Calculated properties

tetragonal Ag₂CuAsSe₄ (space group I4̄, #82) by derived from HSE06, and from the study of doping limits (r2SCAN+rVV10, against HSE06's band edges) → span between the two doping limits 0.56 eV
chalcopyrite MgGeP₂ by derived from HSE06, and from the study of doping limits (r2SCAN, against HSE06's band edges) → span between the two doping limits 1.53 eV
wurtsalt ZnZrN₂ by derived from HSE06, and from the study of doping limits (r2SCAN, against HSE06's band edges) → span between the two doping limits 1.05 eV
AgGa5Se8 (space group P1) by derived from HSE06, and from the study of doping limits (r2SCAN+rVV10, against HSE06's band edges) → span between the two doping limits 0.47 eV
orthorhombic AgZnSeBr (space group Pca2₁, #29) by derived from HSE06, and from the study of doping limits (r2SCAN+rVV10, against HSE06's band edges) → span between the two doping limits 0.98 eV
orthorhombic Sc₂S₃ (space group Fddd, #70) by derived from HSE06, and from the study of doping limits (r2SCAN, against HSE06's band edges) → span between the two doping limits 2.04 eV
tetragonal CdZnGe₂As₄ (space group I4̄, #82) by derived from HSE06, and from the study of doping limits (r2SCAN, against HSE06's band edges) → span between the two doping limits 1.06 eV
MgAl4SiAs6 (space group P-421m) by derived from HSE06, and from the study of doping limits (r2SCAN, against HSE06's band edges) → span between the two doping limits 0.63 eV
LiAl5Sb4Te2 (space group C2) by derived from HSE06, and from the study of doping limits (r2SCAN+rVV10, against HSE06's band edges) → span between the two doping limits 0.45 eV
cubic CsAgTe (space group P2₁3, #198) by derived from HSE06, and from the study of doping limits (r2SCAN, against HSE06's band edges) → span between the two doping limits 1.39 eV
CuInSeS (space group I212121) by derived from HSE06, and from the study of doping limits (r2SCAN, against HSE06's band edges) → span between the two doping limits 1.36 eV
triclinic NbS₃ by derived from HSE06, and from the study of doping limits (r2SCAN+rVV10, against HSE06's band edges) → span between the two doping limits 1.40 eV
monoclinic CuAl₅Te₈ (space group C2, #5) by derived from HSE06, and from the study of doping limits (r2SCAN+rVV10, against HSE06's band edges) → span between the two doping limits 0.95 eV
monoclinic AgAl₉P₄Se₈ (space group C2, #5) by derived from HSE06, and from the study of doping limits (r2SCAN, against HSE06's band edges) → span between the two doping limits 0.76 eV
rhombohedral KSrCaNF₂ (space group R3m, #160) by derived from HSE06, and from the study of doping limits (r2SCAN, against HSE06's band edges) → span between the two doping limits 1.28 eV
tetragonal LiAlSiTe₄ (space group I4̄, #82) by derived from HSE06, and from the study of doping limits (r2SCAN+rVV10, against HSE06's band edges) → span between the two doping limits 0.82 eV
rhombohedral MgGa₂S₄ (space group R3̄m, #166) by derived from HSE06+D3, and from the study of doping limits (r2SCAN+rVV10, against HSE06's band edges) → span between the two doping limits 1.43 eV
ZnTeO4 (space group P2/c) by derived from HSE06, and from the study of doping limits (r2SCAN, against HSE06's band edges) → span between the two doping limits 1.96 eV
monoclinic LiAgCd₂Ga₂S₆ (space group Pc, #7) by derived from HSE06, and from the study of doping limits (r2SCAN, against HSE06's band edges) → span between the two doping limits 1.17 eV
orthorhombic MgCdPtO₄ (space group Imma, #74) by derived from HSE06, and from the study of doping limits (r2SCAN, against HSE06's band edges) → span between the two doping limits 1.36 eV
Al4SiC4 (space group Pnnm) by derived from HSE06, and from the study of doping limits (r2SCAN, against HSE06's band edges) → span between the two doping limits 0.39 eV
cation-ordered wurtzite Zn₃WN₄ by derived from HSE06, and from the study of doping limits (r2SCAN, against HSE06's band edges) → span between the two doping limits 2.41 eV
CdI2-type GeI₂ (space group P3̄m1, #164) by derived from HSE06, and from the study of doping limits (r2SCAN+rVV10, against HSE06's band edges) → span between the two doping limits 0.86 eV
monoclinic Mg₂GaSbN₄ (space group Pc, #7) by derived from HSE06, and from the study of doping limits (r2SCAN+rVV10, against HSE06's band edges) → span between the two doping limits 1.04 eV
antiperovskite Sr₃SnO (space group Pm3̄m, #221) by derived from HSE06, and from the study of doping limits (r2SCAN+rVV10, against HSE06's band edges) → span between the two doping limits 2.06 eV
monoclinic Zn₆PtO₈ (space group C2/m, #12) by derived from HSE06, and from the study of doping limits (r2SCAN, against HSE06's band edges) → span between the two doping limits 1.94 eV
monoclinic Ag₂ZnSiS₄ (space group Pc, #7) by derived from HSE06, and from the study of doping limits (r2SCAN, against HSE06's band edges) → span between the two doping limits 1.49 eV
monoclinic Cu₂Al₂TeS₃ (space group C2, #5) by derived from HSE06, and from the study of doping limits (r2SCAN, against HSE06's band edges) → span between the two doping limits 1.17 eV
triclinic Li₄Mg₂GeSi₃Te₄S₈ (space group P1, #1) by derived from HSE06, and from the study of doping limits (r2SCAN, against HSE06's band edges) → span between the two doping limits 0.42 eV
hexagonal ZnGaZrN₃ (space group P6₃mc, #186) by derived from HSE06, and from the study of doping limits (r2SCAN, against HSE06's band edges) → span between the two doping limits 0.74 eV
zinc-blende GaAs (space group F-43m) by derived from HSE06, and from the study of doping limits (r2SCAN, against HSE06's band edges) → span between the two doping limits 2.61 eV
tetragonal CsAl₂SbTe₂ (space group P4̄m2, #115) by derived from HSE06, and from the study of doping limits (r2SCAN+rVV10, against HSE06's band edges) → span between the two doping limits 1.65 eV